{"compound": "rhombohedral ordered Sn1.5Ge1.5N4", "space_group": "R-3m, #166", "system": "neutral Ge monovacancy (V_Ge) (6-fold site), 28-atom simulation cell", "method": "DFT (PBEsol)", "net spin moment of the cell [μB]": 3.999, "largest spin moment on one atom [μB]": 0.195}
{"compound": "(11-20) trigonal SnSi2Ge3 surface", "space_group": "P3m1, #156", "system": "slab thickness 8.2 Å, H-passivated", "method": "DFT-LDA", "calculated smallest direct gap [eV]": 1.241}
{"compound": "vacancy-ordered double perovskite cesium hexachlorotungstate(IV)", "system": "(110) face, 10.7 Å slab", "method": "r2SCAN meta-GGA", "surface energy [J/m²]": 0.1}
{"compound": "cubic Si7C", "space_group": "P-43m, #215", "method": "Tersoff (force field)", "shear modulus (Hill average) [GPa]": 70.69, "Young's modulus (Hill average) [GPa]": 177.8, "energy of mixing from C and Si in the Fd-3m structure [meV/atom]": -33.45, "Poisson's ratio (Hill average)": 0.257, "Vickers hardness (empirical estimate) [GPa]": 10.68, "longitudinal speed of sound in a polycrystal [km/s]": 9.191}
{"compound": "Mg3ZnO4", "space_group": "Pmm2", "system": "neutral O vacancy (site 1 of 4), under +0.75% of biaxial strain in the (010) plane ({0001} on the underlying hexagonal axes), 32-atom cell", "method": "DFT (PBEsol)", "calculated widest gap near the Fermi level [eV]": 1.727, "calculated gap between filled and empty levels [eV]": 1.727}
{"compound": "orthorhombic CuHg3S4", "space_group": "Pmm2, #25", "system": "Ga atom occupying a Hg lattice site (Ga_Hg) (site 2 of 2), x_Ga = 8.33%", "method": "DFT (PBEsol)", "lattice constant a [Å]": 3.957, "lattice constant b [Å]": 8.025, "lattice constant c [Å]": 5.693, "mean distance from the doped site to its 4 nearest neighbours [Å]": 2.313, "change in volume per atom [%]": -1.145}
{"compound": "(100) orthorhombic RuSeTe surface", "space_group": "Pmn2_1, #31", "system": "3.9 Å slab", "method": "RPBE", "remark": "doubtful: it includes the strain energy of another functional's geometry", "surface energy [J/m²]": 0.6}
{"compound": "rhombohedral Hf4WC5", "space_group": "R-3m, #166", "system": "neutral Hf monovacancy (V_Hf) (site 1 of 2), relative to the pure elements, supercell of 30 atoms", "method": "DFT (PBE)", "remark": "doubtful: it includes the strain energy of another functional's geometry", "formation energy [eV]": 7.2}